Calculated properties

crystal & system & functional & remark & (+3/+1) charge transition level above the a-HfO$_2$ VBM [eV] & (+2/+1) charge transition level above the a-HfO$_2$ VBM [eV] \\
\hline
H-decorated O vacancy near the interface of amorphous HfO$_2$ on amorphous SiO$_2$ & 5.5 Å deep in a-SiO$_2$, measured from interface 1 & TASK & one site in one model; one charge is only metastable; the passivant doesn't stay bonded at the defect; the same calculation in HSE06 missed its lab check & -0.03 & -1.87 \\